DFT results

crystal & symmetry & system & theory & remark & result \\
\hline
Bi₂Te₂Se & - & nanosheet, isotropic in-plane strain of -2% & r²SCAN+D3(BJ) & - & conduction band minimum below the vacuum level 4.11 eV \\
monoclinic Si₃GeO₈ & C2, no. 5 & - & DFT (PBEsol) & - & theoretical density 2.668 g/cm³; mean nearest-neighbour distance 1.633 Å; a 7.115 Å; b 7.110 Å; c-axis lattice parameter 7.011 Å; conventional unit-cell parameter β 90.26 deg \\
hexagonal Hf₇V & P6̄m2, no. 187 & - & DFT-LDA & doubtful: the average over energy may be far from the value at the Fermi level itself, and can even change the other way & electronic density of states near the Fermi level (within about 0.2 eV) 1.228 states/eV per atom \\
orthorhombic B₃PAsSb & Imm2, no. 44 & - & r²SCAN+rVV10 & doubtful: it includes the strain energy of another functional's geometry & enthalpy of formation 0.01 eV per atom \\